DFT-HSE06 run on β-gallium sesquioxide, Hf-Li pair (Hf_Ga–Li_Ga), charge 0, spin 1/2, on the Ga site with 6 O at a mean 2.00 Å and the Ga site with 6 O at a mean 2.00 Å, about C1 symmetry, nucleus: Ga with 6 O at 1.93 to 2.06 Å, 2.06 Å from the atom with the most spin finished: CQ(⁶⁹Ga) = 19.7 MHz, quadrupole asymmetry parameter = 0.42, N↑ − N↓ in the atom's Voronoi cell = -0.006 electrons, integrated s spin density inside the atomic PAW sphere = -0.003 electrons, spin-up minus spin-down p occupation in the atom's PAW sphere = -0.006 electrons
r2SCAN on r2SCAN+rVV10 geometries run on pristine palladium (111) substrate, F atom (in F5W; bonded to W; F-W 1.87 Å) of the adsorbed product of the step WF6 → WF5* + F*, coverage 0.95 per nm² (remark: the product may have lower forms; a charge-transfer final state, so the main line may lie higher) finished: final-state partial charge on F from Bader analysis, including the charge of the core hole = 0.04 e, adsorbate's uptake of Bader electrons in response to core ionisation (overstates the charge transfer) = 0.83
HSE06 on r2SCAN+rVV10 geometries run on Be-doped polar orthorhombic HfO2 (Pca2₁) with Be on 3.12% of cation sites and charge-compensating vacancies on 1.56% of O sites, (111) film at +2% biaxial strain, one quasi-random Hf31BeO63 cell, uniform polarization reversal through the tetragonal structure (remark: not checked against measurements; the tetragonal structure is distorted) finished: switching barrier Eb = 55.0 meV per formula unit
rev-vdW-DF2 run on reaction 1/2 [Al(N(CH3)2)3]2(g) + NiCp(NO)(g) → NiAl(s) + CpH(g) + 3 CH3NCH2(g) + 1/2 N2(g) + H2O(g) (remark: this method missed its lab check, putting depositions too far uphill) finished: electronic energy of reaction = 1.63 eV, Gibbs free energy of reaction at 200 °C and 1 bar partial pressure of each gas = -1.90 eV, Gibbs free energy of reaction at 300 °C and 1 bar partial pressure of each gas = -2.56 eV, Gibbs free energy of reaction at 400 °C and 1 bar partial pressure of each gas = -3.21 eV
PBEsol on HSE06 geometries run on zinc-blende GaP [F-43m], Cd on Ga's site next to interstitial H, charge -1, spin 1/2, about C3v symmetry, nucleus: Cd with 4 P at 2.50 to 2.68 Å, part of the defect, 4.18 Å from the atom with the most spin (remark: this charge is never the stable one) finished: N↑ − N↓ in the atom's Voronoi cell = 0.141 electrons
r2SCAN on HSE06 geometries run on cubic boron nitride, H-H pair (H_i–H_i), charge +1, spin 1/2, about C3v symmetry, nucleus: B with 4 N at 1.51 to 1.61 Å and 1 H at 1.57 Å, 1.57 Å from the atom with the most spin, mean of 3 alike (remark: this charge is never the stable one; in a test radical the isotropic part was over 25% off the all-electron value) finished: isotropic ¹¹B hyperfine coupling constant = 27.9 MHz, axial part b of the boron-11 hyperfine tensor (where A∥ = a + 2b) = 0.97 MHz
HSE06 on r2SCAN+rVV10 geometries run on isolated slab with 6 metal-atom layers built from bulk P21/c Hf0.5Zr0.5O2 in the (001) orientation, Hf and Zr in alternate planes, with 4 H2O taken up on each face per 27 Å² cell (remark: this method missed its lab check; some molecules are loosely bound and turn easily; sensitive to the arrangement of H; the k-mesh can miss a band edge) finished: ionization energy from the bulk VBM at the surface with the lower vacuum level = 7.42 eV
HSE06 on r2SCAN geometries run on amorphous Ga-Zn oxide (Ga:Zn = 5:1), Ga atom (bonded to 5 O; 3.31 Å from the defect) at interstitial H (charge +1; as a hydroxyl; nearest metals Ga at 2.3 Å, Zn at 2.4 Å, Zn at 2.8 Å, Ga at 3.0 Å and Ga at 3.3 Å) (remark: such values missed their lab check; a learned potential made the glass) finished: ⁷¹Ga quadrupolar coupling constant C_Q = 20.4 MHz
DFT-HSE06 run on elemental silicon, Sn-Ni pair (Sn_Si–Ni_i), charge +1, spin 1/2, about Cs symmetry, nucleus: Si with 4 Si at 2.36 Å, 5.9 Å from the atom with the most spin, mean of 2 alike (remark: sensitive to the k-mesh; the isotropic part lacks core polarization) finished: ²⁹Si isotropic hyperfine coupling constant = -6.29 MHz, ²⁹Si anisotropic HFCC A_aniso (A∥ = A_iso + 2A_aniso) = -2.13 MHz
DFT-r2SCAN run on titanium trialuminide [I4/mmm], substitutional Nb impurity at the Ti site (Nb_Ti) finished: Bader charge on Nb = -0.41 e, Nb magnetic moment = 0 μB, trace of the relaxation volume tensor = 0.5 Å^3, nearest Nb–Al separation = 2.72 Å
DD-r2SCAN run on polar orthorhombic hafnium(IV) oxide [Pca21], C-Sr pair (C_O–Sr_Hf), in its lowest form at each charge (remark: not checked against measurements) finished: relaxation volume of the defect with charge 0 = 14.0 Å^3, formation energy sensitivity to equibiaxial tensile strain in the (001) plane for the defect with charge 0, ∂E_form/∂ε = -170 meV/%, dE_f/dε (uniaxial stress ∥ [100], tensile ε > 0, q = 0) = -36 meV/%
DFT-PBEsol run on a CuInP2S6-type monolayer of AgInP2Se6, in a form with no polar shift, on its own relaxed lattice (remark: not checked against measurements; it has no polar well) finished: total energy referenced to the polar configuration = 0.0 meV per 10-atom cell